Simulation summary

| Formula | Symmetry | System | Method | Binding energy of the complex (Fermi energy at mid-gap, energy released on pairing) [eV] | Binding energy of the complex (neutral pair from neutral constituents, energy released on pairing) [eV] |
|---|---|---|---|---|---|
| polar orthorhombic HfO2 | Pca21, #29 | Ta_{Hf}–Y_{Hf} pair | DFT-HSE06 | 0.28 | 4.35 |